Calculated properties

compound & case & theory & remark & result \\
\hline
bare InAs(110) & etch step CHF3(g) → CHF2 (on 1 As) + F (on 1 In) (CHF3 breaking its C-F bond), 1.57 nm² cell & r²SCAN+rVV10 & - & change in outward dipole moment per cell from the initial surface to the transition state -0.07 e Å; outward supercell dipole with surface-bound products minus that of the starting surface -0.31 e Å \\
gas-phase ion-pair formation e⁻ + VO(OEt)3 → V(OEt)3⁺ + O⁻ + e⁻ & - & ωB97M-V//ωB97X-D3(BJ) & not checked against measurements & reaction threshold energy from thermochemistry at 0 K 10.92 eV \\
clean GaAs(111)B-2×2 & reaction H2S(g) → SH* + H* (dissociative adsorption) at two atoms of one trimer (bare As and bare As), 1.66 nm² cell & ωB97M-V//r²SCAN+rVV10 & not checked against measurements; other bonds change too & reaction energy from separated reactants to product 1.38 eV \\
amorphous-phase Ga$_2$O$_3$ & Ga atom (bonded to 5 O; 3.28 Å from the defect) at an O vacancy holding one H (charge -1; as H on metal; the missing O was bonded to 3 Ga; nearest metals Ga at 1.7 Å, Ga at 1.7 Å, Ga at 2.0 Å, Ga at 3.3 Å and Ga at 3.3 Å) & LAK on r²SCAN geometries & such values missed their lab check; a learned potential made the glass; metals trap two of the electrons & NQCC C_Q for Ga-71 -13.6 MHz \\
vitreous ZrO$_2$ & reaction Zr-O + CH3OH → Zr-OCH3 + H-O of one molecule with one Zr-O bond, for cleavage of one 2.02 Å bond selected for a low transition-state energy, where the attacked Zr has 6 O neighbors and the departing O has 3 Zr neighbors, with angles of 130° and 132° to the bond at that O & r²SCAN+rVV10 & not checked against measurements; a learned potential made the glass; other bonds change too; the search is unsure in glasses with a metal & encounter complex energy relative to the infinitely separated molecule and glass 0.27 eV \\
an extra Cl atom in amorphous Ti42C17N41 & in one cell, at the highest saddle of the easiest endless path, with nearby atoms Ti 2.21, Ti 2.30, Ti 2.33, C 2.36 Å away & r²SCAN & a learned potential made the glass; no mode is imaginary here, as the unstable one also moves the host & ν$_{min}$ of the three Cl modes (host fixed) 186 cm⁻¹; Cl vibrational frequency (host atoms fixed, middle of three modes) 348 cm⁻¹; highest of the three Cl vibrational frequencies with host atoms fixed 457 cm⁻¹ \\
amorphous Al2SiO5 & reaction Al-O + H2 → Al-H + H-O of one molecule with one Al-O bond, at one 1.76 Å bond picked as typical, with the attacked Al bonded to 4 O, and the leaving O to 3 Al at angles of 114° and 128° to the bond & r²SCAN+rVV10 & not checked against measurements; a learned potential made the glass; the search is unsure in glasses with a metal & encounter complex energy relative to the infinitely separated molecule and glass -0.02 eV \\
zincite (ZnO) & complex formed by a Zn vacancy defect and Zn-site In, net magnetization 1 μB (q = 0), 0 μB (q = -1) & HSE & such values missed their lab check & emission linewidth at 0 K for electron capture by the 0 charge state 0.45 eV \\